At the r²SCAN and r²SCAN+rVV10 level, ordered CdTe₀.₇₅Se₀.₂₅ (P4̄3m, No. 215) shows a largest Pockels coefficient of 5.91 pm/V, a largest n3r of 117 pm/V, a largest n3r over the permittivity along the field of 11.2 pm/V and a refractive index of 2.706. According to r²SCAN, Sr₃Mo₂N₆ (Imm2, No. 44) has a largest Pockels coefficient of 8.09 pm/V, a largest n3r of 149 pm/V and a largest n3r over the permittivity along the field of 7.51 pm/V. According to r²SCAN, La₃Si₂O₇Cl₃ (P2₁, No. 4) has a largest Pockels coefficient of 1.61 pm/V, a largest n3r of 10.9 pm/V and a largest n3r over the permittivity along the field of 0.84 pm/V. At the r²SCAN level, Ba₃Si₆O₉N₄ (P3, No. 143) shows a largest Pockels coefficient of 0.51 pm/V, a largest n3r of 2.80 pm/V and a largest n3r over the permittivity along the field of 0.31 pm/V. According to r²SCAN and r²SCAN+rVV10, Ag₃VS₄ (P4̄3m, No. 215) has a largest Pockels coefficient of 0.44 pm/V, a largest n3r of 5.61 pm/V, a largest n3r over the permittivity along the field of 0.94 pm/V and a refractive index of 2.34. At the r²SCAN and r²SCAN+rVV10 level, BaCaMgSbAs (Cmc2₁, No. 36) shows a largest Pockels coefficient of 2.24 pm/V, a largest n3r of 53.2 pm/V and a largest n3r over the permittivity along the field of 3.34 pm/V. At the r²SCAN level, YCuSe₂ (P3m1, No. 156) shows a largest Pockels coefficient of 2.78 pm/V, a largest n3r of 70.3 pm/V and a largest n3r over the permittivity along the field of 5.77 pm/V. At the r²SCAN level, CaGe₄O₉ (C2, No. 5) shows a largest Pockels coefficient of 3.09 pm/V, a largest n3r of 18.2 pm/V and a largest n3r over the permittivity along the field of 1.53 pm/V. According to r²SCAN and r²SCAN+rVV10, Rb₂Se₂ (P6̄2m, No. 189) has a largest Pockels coefficient of 0.41 pm/V, a largest n3r of 2.05 pm/V and a largest n3r over the permittivity along the field of 0.44 pm/V. At the r²SCAN level, strontium aluminate (C2, No. 5) shows a largest Pockels coefficient of 1.92 pm/V, a largest n3r of 8.67 pm/V and a largest n3r over the permittivity along the field of 0.95 pm/V. According to r²SCAN, tetragonal silicon disulfide (I4̄2d, No. 122) has a largest Pockels coefficient of 2.80 pm/V, a largest n3r of 29.9 pm/V and a largest n3r over the permittivity along the field of 4.29 pm/V. According to r²SCAN, InAl₂N₃ (Cmc2₁, No. 36) has a largest Pockels coefficient of 2.13 pm/V, a largest n3r of 25.2 pm/V and a largest n3r over the permittivity along the field of 2.28 pm/V.